DFT results

## MgHf4Zn5 [P4/mmm], (110) surface, 4.6 Å film
hybrid DFT (HSE06) results
remark: doubtful: it includes the strain energy of another functional's geometry
specific surface energy: 1.6 J/m²

## cubic tin(IV) oxide [Fd-3m, No. 227], (001) surface plane, 6.7 Å thick film
PET-OMAD-S (machine-learned potential) results
specific surface energy: 0.9 J/m²

## cubic uranium trisilicide [Pm-3m, No. 221], (111) surface plane, 11.5 Å thick film
r2SCAN+rVV10 results
specific surface energy: 1.7 J/m²

## cubic NbW$_2$Mo [Fm-3m, No. 225], (110) surface plane, 11.2 Å thick film
HSEsol+SOC results
remark: doubtful: it includes the strain energy of another functional's geometry
specific surface energy: 3.6 J/m²

## MgCdSSe [Pmc21], (010) surface, 14.4 Å film
PET-OMAD-S+D3(BJ) (machine-learned potential) results
specific surface energy: 0.6 J/m²

## Rb2NaNiF6 [Fm-3m], (110) surface, 11.8 Å film
r2SCAN+rVV10 results
remark: doubtful: it includes the strain energy of another functional's geometry
specific surface energy: 0.3 J/m²

## orthorhombic Ti$_2$TaCo$_3$ [Imma, No. 74], (001) surface plane, 5.9 Å thick film
hybrid DFT (HSE06) results
remark: doubtful: it includes the strain energy of another functional's geometry
specific surface energy: 2.6 J/m²

## ScHfRhZn [P4mm], (110) surface, 4.6 Å film
DFT (r2SCAN) results
specific surface energy: 1.6 J/m²